When the reactant complex of the gas-phase ligand exchange MoO2(acac)2 + BCl3 → MoO2(acac)Cl + BCl2OC(CH3)(CHC(CH3)(O)) (singlet; acac: acetylacetonate) is calculated with ωB97M-V//ωB97X-D3(BJ) (ωB97X-V for some structures) (remark: not checked against measurements), the enthalpy relative to the separated reactants at 298 K is -81.0 kJ/mol.
We ran TASK on near-interface oxygen vacancy in a-ZrO₂/a-Al₂O₃ (site in the amorphous ZrO₂ film, 3.2 Å off interface 1, CN = 3 (Zr)) (remark: one site in one model; a metastable level in HSE06; the glass itself may hold the carrier; a lower structure may be missing; the same calculation in HSE06 missed its lab check) and found that its +2/+1 trap level above the valence band edge of amorphous ZrO₂ is 4.09 eV.
When a Zn atom (bonded to 4 O at 1.92 to 2.07 Å) in amorphous GaZnO_x (Ga/Zn = 2/1) (undefected host, quenched structure no. 4) is calculated with r2SCAN (remark: such values missed their lab check; a learned potential made the glass), the ⁶⁷Zn NMR quadrupolar coupling parameter C_Q is 23.4 MHz and the asymmetry parameter of the nuclear quadrupole interaction is 0.71.
We ran PBEsol on 3-atom Ir cluster on the clean buckled-dimer Ge(100)-p(2×2) surface (most stable isomer identified, with any surface reaction) (remark: the same calculation in r2SCAN+rVV10 missed its lab check; may include a change of the surface itself; an atom lies within the surface; the lowest form lies wholly beneath the top layer; it reacts with the surface, and a lower structure may well be missing) and found that its per-atom dissociation energy of the supported cluster into isolated adatoms is 0.35 eV and its formation energy per metal atom (reference: bulk metal) is 0.14 eV.
We ran r2SCAN on an interstitial Cu atom next to Hf at the Si position (Cuᵢ–Hf_Si) in quartz (silica) [P3₂21, #154] (most favourable atomic arrangement for each defect charge) (remark: not checked against measurements) and found that its trace of the relaxation volume tensor for q = +2, E_F at the VBM is 16.2 Å³ and its relaxation volume in charge state +2 with the Fermi level at the conduction band minimum is 46.0 Å³.
We ran r2SCAN on an O atom (bonded to 2 Ga and 1 Zn; 3.28 Å from the defect) at an O vacancy holding one H (charge -1; as H on metal; the missing O was bonded to 1 In, 2 Ga and 1 Zn; nearest metals Ga at 1.8 Å, In at 1.9 Å, Ga at 2.3 Å, Zn at 2.3 Å and Ga at 3.5 Å) in a-In–Ga–Zn–O with cation ratio In:Ga:Zn = 3:2:1 (remark: not checked against measurements; a learned potential made the glass; metals trap two of the electrons, and in HSE06 such forms are almost never as stable as charge +1; without the cell's charged background, about 0.2 eV higher per unit of positive charge; with the core hole its sign may differ) and found that its O 1s XPS binding energy shift (initial-state approximation) referenced to the mean of all O sites in the defect-free film is 0.58 eV and its defect-induced initial-state shift in the O 1s binding energy of the same atom is 0.11 eV.
When the second intermediate in the aqueous cleavage of the Si-C bond of Si(OH)3-CH2SiH3 (a cluster model of SiC or SiCO) by HF (6 further explicit waters, etchant at 1 mol/L, dissociative path; at this point: with the bond broken and nothing in its place) is calculated with B3LYP-D4/C-PCM, the length of the Si–C bond to the leaving group is 3.753 angstrom.
We ran ωB97M(2) with measured sublimation enthalpies on the reaction W((CH3)3CN)2(N(CH3)2)2(g) + 24 N2O(g) → W(s) + 12 CO2(g) + 15 H2(g) + 26 N2(g) (remark: the same calculation in ωB97M-V missed its lab check) and found that its change in enthalpy on reaction, ΔH, at 298 K is -66.66 eV.
When an O atom (bonded to 3 Ga; 2.52 Å from the defect) at interstitial H (charge -1; as a hydroxyl; nearest metals Ga at 2.4 Å, Ga at 2.5 Å, Ga at 2.7 Å, Ga at 2.8 Å and In at 3.2 Å) in amorphous In-Ga oxide (In:Ga = 1:2) is calculated with LAK on r²SCAN geometries (remark: such values missed their lab check; a learned potential made the glass; it may ionize in a larger cell; metals trap two of the electrons, and in HSE06 such forms are almost never as stable as charge +1; the sign means little, as η is near 1), the ¹⁷O C_Q is -4.33 MHz.
We ran PBEsol on r²SCAN+rVV10 geometries on a shorted metal-ferroelectric-metal structure of Pca2_1 ZrO₂(001) with N-terminated VN(111) as top and bottom electrodes (t_FE = 8 cation layers, B1-VN strained to the FE lattice, abrupt monodomain model, P vs. cubic fluorite) (remark: the same calculation in HSE06 missed its lab check; the electrode is strained by up to 5.0%; an electrode reconstructed) and found that its n-type Schottky barrier with polarisation pointing towards the interface is 2.48 eV and its hole barrier height for polarization directed toward the interface is 1.40 eV.
When B at the coincidence interface of Ir(111) with N-terminated wurtzite AlN(000-1) (one solute atom per 0.77 nm², matched at 4:3 surface cells, rotated by 30°, AlN strained by 1% and 1%) is calculated with r2SCAN (remark: not checked against measurements; an idealized interface, with no sites tried inside the AlN), the E_seg,min (from a bulk Ir interstitial site, negative if bound) is -1.36 eV.
When the adsorbed product of the step O-H* + InMe3 → O-InMe2* + CH4 on hydroxyl-terminated bixbyite In₂O₃(111) with 3.4 bridging OH groups per square nanometer (adsorbate coverage of 0.56 per nm²) is calculated with r²SCAN on r²SCAN+rVV10 geometries (remark: the product may have lower forms), the adsorbate-induced vacuum level shift relative to the adsorbate-free surface is 0.26 eV.
When Ca on Al's site next to a vacancy of N in wurtzite AlN [P63mc] (net spin 1 μB at charge -1 and 0 μB at charge -2) is calculated with r²SCAN + one-dimensional multiphonon theory with HSE06 coupling (remark: a lower electronic state was found; depends on where the coupling is taken; such values missed their lab check badly, and real capture can be far faster), the direct multiphonon-emission cross section for conduction-band electron capture at 300 K, q = -1 is 9.3e-21 cm².
We ran RPBE on grain boundary diffusion of Zn along the Σ5 (210)[001] symmetric tilt grain boundary in fcc Rh (remark: the same calculation in r2SCAN missed its lab check) and found that its diffusion barrier of the Zn_RhV_Rh pair along [001] is 1.13 eV, its diffusion barrier of the Zn_RhV_Rh pair along [1-20] is 1.37 eV, its energy barrier for Zn interstitial or interstitialcy migration along [001] is 1.08 eV and its energy barrier for Zn interstitial or interstitialcy migration along [1-20] is 1.47 eV.
We ran HISS + transition-state theory with a kT/h prefactor on an undercoordinated In with one dangling bond, two bonds to As and one to O near the interface of Al₂O₃-capped, In-terminated InAs(001) (0.7 Å into the InAs from interface 2, the lower cation-terminated (001) face of InAs against Al2O3, total charge +1, reaction: In-H + H on an anion → bare In + H2) (remark: one path at one site in one model; not checked against measurements) and found that its log10 of the forward rate constant (s⁻¹) from the ZPE-corrected barrier at 125 °C is 3.0 and its log10 of the forward rate constant (s⁻¹) from the ZPE-corrected barrier at 400 °C is 7.3.
We ran DD-r²SCAN on an interstitial H atom (Hᵢ) in GaP (gallium phosphide) (total spin moment of 0 μB in the +1 charge state and 1 μB in the 0 charge state, with a metastable structure in the 0 charge state) (remark: one charge is never the lowest (negative U); other motions may carry the capture; such barriers missed their lab check, and real ones can be far lower) and found that its Marcus barrier for electron capture in charge state +1 is 0.10 eV.
When Cu at the Y position (CuY) in cubic yttrium oxide (Y site, CN = 6 (O), d_avg = 2.28 Å, M = 1 μB (q = +1), 2 μB (q = 0), metastable at q = +1) is calculated with DD-r²SCAN (remark: may be a broken-symmetry spin state; the carrier changes its orbital on the way; the host also self-traps holes; from an extrapolated curve; such barriers missed their lab check, and real ones can be far lower), the height of the crossing point above the initial-state minimum in the configuration coordinate diagram, hole capture at q = 0 is 0.00 eV.
We ran rev-vdW-DF2//r²SCAN+rVV10 on the etch step *TiCl2 + *O + HF(g) + HF(g) → *TiCl2-F + *O-H + HF(g), where F is shared with Ti (HF splitting its H-F bond over TiCl2 and O, with a second HF as the proton's relay) on TiO₂(110) (rutile, chlorinated, terminal Cl: 2.6 nm⁻², bridging Cl: 2.6 nm⁻²) (site with four Ti–O bonds (1.83, 1.84, 1.96, 2.01 Å) and two Ti–Cl bonds (2.47, 2.50 Å) on one Ti in the starting structure, 1.15 nm² per cell) (remark: not checked against measurements; includes the strain of a crowded layer; sensitive to the slab's thickness) and found that its coadsorption energy of the two molecules before reaction (negative = bound) is -1.58 eV.
We ran optB88-vdW//rev-vdW-DF2 on the reaction Al(C2H5)(dmap)* → Al(dmap)* + C2H5* on Al/Cu-terminated η2-CuAl(001) (axes b < c < a) (dmap: 1-dimethylamino-2-propoxide) (remark: the same calculation in rev-vdW-DF2 missed its lab check) and found that its barrier height from the adsorbed reactant to the transition state is 0.85 eV.
We ran optB88-vdW on rev-vdW-DF2 geometries on an ordered monolayer of the amine C4H11N (R-NH2 → RNH2*, R = butyl) on bare TiC(100) (3.57 molecules per nm², 1 per cell) (remark: this kind of calculation missed its lab check; such changes were mostly too negative; noisy by about 0.05 eV) and found that its Φ_coated − Φ_uncoated is -1.97 eV.
When S at the O position (SO) in ordered Hf₀.₅Zr₀.₅O₂ [Pc, #7] (at an O site coordinated by 1 Hf and 2 Zr (mean distance 2.11 Å), magnetic moment 0 μB in charge state 0 and 1 μB in charge state -1, metastable configuration in charge state 0) is calculated with r2SCAN, the configuration coordinate displacement ΔQ for the 0/-1 transition is 1.21 amu^½ Å and the largest atom displacement on changing charge state, 0/-1 is 0.10 angstrom.
We ran r²SCAN+rVV10 on the ligand transfer F* + TiCl4 → Cl* + TiFCl3, which hands Cl to a top Ga atom (originally bonded to 6 F) on sixfold-coordinated site on GaF₃(01-12) (2.01 nm² slab cell) (remark: the saddle covers only part of the step; the saddle may be that of another motion) and found that its ΔE_ZPE for the barrier measured from the adsorbed state is -0.03 eV and its ΔZPE of the transition state relative to the separated reactants is 0.02 eV.
We ran r²SCAN+rVV10//rev-vdW-DF2 on the surface reaction CH₂(ads) → CH(ads) + H(ads) on Al/Rh-terminated RhAl(110) initially covered with Al(CH₃) at 5.9 per nm² (slab cell with a surface area of 1.01 nm²) (remark: not checked against measurements; an adsorbed state may be short-lived) and found that its surface reaction energy ΔE, each adsorbate in its own cell is 0.60 eV.
When the first intermediate in the aqueous oxidation of the In-As bond of In(OH)₂(H₂O)-AsH₂ (a cluster model of InAs) by Cl₂ (3 further explicit waters, etchant at 1 mol/L, multistep oxidation; at this point: with the bond whole and a new group other than water on the metal after the oxidant has split) is calculated with B3LYP-D4/C-PCM, the length of the In–As bond to the leaving group is 3.066 angstrom, the indium–chlorine distance in the new bond is 2.497 angstrom and the angle θ between the newly formed bond and the bond to the leaving group (LG) is 89 °.